Computed values

Task: estimate the PBEsol ΔSCF on r2SCAN+rVV10 geometries result for a Co atom (in C11H10Co2O5; bonded to 4 C, and to 4 Co of the surface) of the adsorbed product of the step CCTBA → CO* + C11H10Co2O5* (CCTBA dissociates at its Co-C bond) on bare Co(0001) surface (1.19 nm⁻² coverage) (remark: its lab check passed, but had no case like this; the product may have lower forms; about the mean of a spin-split line; less sure for a transition metal in a compound).
Answer: Co 2p3/2 chemical shift referenced to the substrate's own Co 2p3/2 line 0.65 eV